{"compound": "C13H9F2NO", "space_group": "P-1", "method": "r2SCAN+rVV10", "N 2p electron count per atom (filled states)": 3.8, "centre of gravity of the occupied N 2p states with respect to the top of the valence band [eV]": -6.08, "F 2p electron count per atom (filled states)": 5.3, "centre of gravity of the occupied F 2p states with respect to the top of the valence band [eV]": -5.99}
{"compound": "Mg2PdPt", "space_group": "I4/mmm", "method": "DFT-r2SCAN", "Pd 4d electron count per atom (filled states)": 9.6, "occupied Pd 4d band centre relative to EF [eV]": -3.24, "Pt 5d electron count per atom (filled states)": 9.4, "occupied Pt 5d band centre relative to EF [eV]": -3.34}
{"compound": "Ba2ZnFe2F14", "space_group": "Pc", "method": "r2SCAN+U", "F 2p electron count per atom (filled states)": 5.6, "centre of gravity of the occupied F 2p states with respect to the top of the valence band [eV]": -2.45}
{"compound": "Ta4N5", "space_group": "I4/m", "method": "DFT-r2SCAN", "Ta 5d electron count per atom (filled states)": 3.1, "occupied Ta 5d band centre relative to EF [eV]": -5.04, "N 2p electron count per atom (filled states)": 4.1, "occupied N 2p band centre relative to EF [eV]": -5.79}
{"compound": "C4H10N4O2", "space_group": "P-1", "method": "r2SCAN+rVV10", "N 2p electron count per atom (filled states)": 4.0, "centre of gravity of the occupied N 2p states with respect to the top of the valence band [eV]": -5.04}
{"compound": "YVRh2Bi2", "space_group": "Pmn21", "method": "DFT-r2SCAN", "Y 4d electron count per atom (filled states)": 2.1, "centre of gravity of the occupied Y 4d states with respect to the top of the valence band [eV]": -2.22, "V 3d electron count per atom (filled states)": 3.8, "centre of gravity of the occupied V 3d states with respect to the top of the valence band [eV]": -1.69, "Rh 4d electron count per atom (filled states)": 8.4, "centre of gravity of the occupied Rh 4d states with respect to the top of the valence band [eV]": -2.66}
{"compound": "ScZr2Zn6", "space_group": "P6/mmm", "method": "DFT-r2SCAN", "Sc 3d electron count per atom (filled states)": 2.2, "occupied Sc 3d band centre relative to EF [eV]": -1.62, "Zr 4d electron count per atom (filled states)": 3.6, "occupied Zr 4d band centre relative to EF [eV]": -1.66, "Zn 3d electron count per atom (filled states)": 9.9, "occupied Zn 3d band centre relative to EF [eV]": -7.23}
{"compound": "Cs2PtICl3", "space_group": "Amm2", "method": "r2SCAN+rVV10", "Cs 5p electron count per atom (filled states)": 6.0, "centre of gravity of the occupied Cs 5p states with respect to the top of the valence band [eV]": -7.35, "Pt 5d electron count per atom (filled states)": 8.7, "centre of gravity of the occupied Pt 5d states with respect to the top of the valence band [eV]": -1.64, "I 5p electron count per atom (filled states)": 5.4, "centre of gravity of the occupied I 5p states with respect to the top of the valence band [eV]": -1.56}
{"compound": "Fr2CaAt4", "space_group": "I4/mmm", "method": "r2SCAN+rVV10", "At 6p electron count per atom (filled states)": 5.7, "centre of gravity of the occupied At 6p states with respect to the top of the valence band [eV]": -0.94}
{"compound": "Sc6Ni16Si7", "space_group": "Fm-3m", "method": "DFT-r2SCAN", "Sc 3d electron count per atom (filled states)": 1.9, "occupied Sc 3d band centre relative to EF [eV]": -2.32, "Ni 3d electron count per atom (filled states)": 8.9, "occupied Ni 3d band centre relative to EF [eV]": -2.27, "Si 3p electron count per atom (filled states)": 3.3, "occupied Si 3p band centre relative to EF [eV]": -4.24}
{"compound": "BiRhGeO6", "space_group": "P-31c", "method": "DFT-r2SCAN", "Bi 6s electron count per atom (filled states)": 1.8, "occupied Bi 6s band centre relative to EF [eV]": -8.74, "Bi 6p electron count per atom (filled states)": 1.2, "occupied Bi 6p band centre relative to EF [eV]": -4.64, "Rh 4d electron count per atom (filled states)": 6.8, "occupied Rh 4d band centre relative to EF [eV]": -3.99}
{"compound": "La2Ni4AlSn3", "space_group": "P-4m2", "method": "DFT-r2SCAN", "Al 3p electron count per atom (filled states)": 2.2, "occupied Al 3p band centre relative to EF [eV]": -2.86, "Sn 5s electron count per atom (filled states)": 1.4, "occupied Sn 5s band centre relative to EF [eV]": -7.75, "Sn 5p electron count per atom (filled states)": 3.0, "occupied Sn 5p band centre relative to EF [eV]": -2.82}
{"compound": "TlBiP2Se6", "space_group": "P21/c", "method": "r2SCAN+rVV10", "Tl 6s electron count per atom (filled states)": 1.9, "centre of gravity of the occupied Tl 6s states with respect to the top of the valence band [eV]": -3.98, "Tl 6p electron count per atom (filled states)": 1.0, "Bi 6s electron count per atom (filled states)": 2.0, "centre of gravity of the occupied Bi 6s states with respect to the top of the valence band [eV]": -10.45, "Bi 6p electron count per atom (filled states)": 2.3}
{"compound": "PdPt4Sb2", "space_group": "P4/mmm", "method": "DFT-r2SCAN", "Pd 4d electron count per atom (filled states)": 9.4, "occupied Pd 4d band centre relative to EF [eV]": -3.17, "Pt 5d electron count per atom (filled states)": 9.1, "occupied Pt 5d band centre relative to EF [eV]": -3.48, "Sb 5s electron count per atom (filled states)": 1.6, "occupied Sb 5s band centre relative to EF [eV]": -10.41}
{"compound": "Sc6SnSe5", "space_group": "C2/m", "method": "DFT-r2SCAN", "Sc 3d electron count per atom (filled states)": 1.9, "occupied Sc 3d band centre relative to EF [eV]": -3.12, "Sn 5s electron count per atom (filled states)": 1.4, "occupied Sn 5s band centre relative to EF [eV]": -8.05, "Sn 5p electron count per atom (filled states)": 3.4, "occupied Sn 5p band centre relative to EF [eV]": -2.28}
{"compound": "TlCaCrF6", "space_group": "Imma", "method": "r2SCAN+U", "F 2p electron count per atom (filled states)": 5.7, "centre of gravity of the occupied F 2p states with respect to the top of the valence band [eV]": -3.67}